Calculated properties

Within MACE-MPA-0 (machine-learned potential), Co substituting for Rh (site 1 of 3) in La2Rh5B4 (Fmmm) (1-in-15 replacement) is found to have a ΔE_sub of 1.03 eV.
Zr substituting for W in hexagonal tungsten carbide (P-6m2) (1-in-18 replacement) was studied in r²SCAN, where its ΔE_sub equals 1.06 eV.
Zn substituting for Hg (site 1 of 4) in ordered Mg0.125Cd0.375Hg0.5Te (Pm) (1-in-8 replacement) was studied in HSE06, where its ΔE_sub equals -0.61 eV.
Within optB88-vdW, Ru substituting for W in δ-tungsten mononitride (1-in-18 replacement) (remark: doubtful: it includes the strain energy of another functional's geometry) is found to have a ΔE_sub of 0.16 eV.
Within r²SCAN, Ta substituting for Nb in ZrNbAlC (P63mc) (1 in 8) is found to have a ΔE_sub of -0.03 eV.
Within PBEsol, Pt substituting for Ag (site 1 of 2) in AuAg2Sn (I-4m2) (1-in-16 replacement) is found to have a ΔE_sub of -0.44 eV.
Sb substituting for S in Ba3Cr2S6 (R-3c) (1-in-24 replacement) was studied in MACE-MPA-0 (machine-learned potential) (remark: not the ground state), where its ΔE_sub equals 2.60 eV.
Within r²SCAN, Ni substituting for Pd in Hf4PdGa (P4/mcc) (1-in-4 replacement) is found to have a ΔE_sub of 0.48 eV.
Fe substituting for W in ZnWF6 (R-3) (1-in-4 replacement) was studied in PBEsol, where its ΔE_sub equals -2.90 eV.
Within SevenNet-l3i5 (machine-learned potential), As substituting for N in MgCN2 (R-3m) (1 in 32) is found to have a ΔE_sub of 3.81 eV.
V substituting for P in Ag3PS4 (Pmn21) (1 in 4) was studied in LDA (remark: doubtful: it includes the strain energy of another functional's geometry), where its ΔE_sub equals -1.55 eV.
Within PET-MAD-S 1.6 (machine-learned potential), Si substituting for As in Na2RaAs2 (I4/mmm) (1-in-18 replacement) is found to have a ΔE_sub of 1.82 eV.
Within OFR2, Al substituting for Zn (next to 4 Ca and 4 Sr) in SrCa3Zn2 (P4mm) (1 in 8) (remark: doubtful: it includes the strain energy of another functional's geometry) is found to have a ΔE_sub of 0.06 eV.
Within PET-OMat-S (machine-learned potential), Bi substituting for As (next to 4 Y and 2 Zr) in Y3ZrAs4 (Cmmm) (1-in-16 replacement) is found to have a ΔE_sub of 1.81 eV.
N substituting for O (2-fold site) in lithium niobate (Pm) (1-in-18 replacement) was studied in HSE06 (remark: doubtful: it includes the strain energy of another functional's geometry), where its ΔE_sub equals 5.40 eV.
Within r²SCAN, Na substituting for Si in fluorite-type CoSi2 (Fm-3m) (1 in 16) is found to have a ΔE_sub of 3.37 eV.
Within PET-OMat-S (machine-learned potential), W substituting for vanadium (next to 4 Pt and 10 V) in V7Pt (I4/mmm) (1-in-28 replacement) is found to have a ΔE_sub of 0.18 eV.
Within MACE-MPA-0 (machine-learned potential), Pb substituting for Si (site 1 of 2) in Ti2SiMoC4 (P3m1) (1-in-6 replacement) is found to have a ΔE_sub of 2.54 eV.
Sn substituting for Ga in SrAg3Ga2 (P6/mmm) (1-in-12 replacement) was studied in SG4 (remark: doubtful: it includes the strain energy of another functional's geometry), where its ΔE_sub equals 0.06 eV.
Bi substituting for Se (site 2 of 4) in Zn7S3Se4 (R3m) (1-in-12 replacement) was studied in r2SCAN+rVV10, where its ΔE_sub equals 3.34 eV.
Ge substituting for As (site 3 of 4) in ordered In1.5Al1.5NAs2 (P3m1) (1-in-12 replacement) was studied in TM (remark: doubtful: it includes the strain energy of another functional's geometry), where its ΔE_sub equals 1.80 eV.
Bi substituting for Nb in Li3LaNb4O12 (Im-3) (1-in-8 replacement) was studied in PBEsol, where its ΔE_sub equals 4.81 eV.
Hf substituting for Sc in Y4ScAs5 (I4/m) (1-in-4 replacement) was studied in PBEsol, where its ΔE_sub equals 0.49 eV.
Ga substituting for Y in YAlN2 (Pna21) (1 in 8) was studied in r²SCAN, where its ΔE_sub equals 2.49 eV.
Within r2SCAN+D3(BJ)-ATM, Sb substituting for Cd in Cu2CdSiS2Se2 (C2) (1-in-4 replacement) (remark: doubtful: it includes the strain energy of another functional's geometry) is found to have a ΔE_sub of 2.65 eV.
Cd substituting for Al in LaNiAl (P21/c) (1 in 8) was studied in PBEsol, where its ΔE_sub equals 0.78 eV.
Within r²SCAN, S substituting for P (4-fold site) in RbZn4P3 (R-3m) (1-in-12 replacement) is found to have a ΔE_sub of -0.61 eV.
Within PBEsol, Cu substituting for Ta in M'-yttrium tantalate (P2/c) (1-in-4 replacement) is found to have a ΔE_sub of 12.05 eV.
Ni substituting for S in gallium(II) sulfide (R-3m) (1-in-14 replacement) was studied in r²SCAN (remark: doubtful: it includes the strain energy of another functional's geometry), where its ΔE_sub equals 3.48 eV.
Zr substituting for Hf in Hf2CoAl8 (P4/mmm) (1-in-8 replacement) was studied in vdW-DF-cx (remark: doubtful: it includes the strain energy of another functional's geometry), where its ΔE_sub equals -0.41 eV.
Within HSE06, Ni substituting for Si (6-fold site) in TiCoSi4 (R-3m) (1 in 16) (remark: doubtful: it includes the strain energy of another functional's geometry) is found to have a ΔE_sub of 1.08 eV.
Sn substituting for Nb (site 2 of 5) in TiNb5Al2C4 (P3m1) (1 in 20) was studied in r²SCAN, where its ΔE_sub equals 4.19 eV.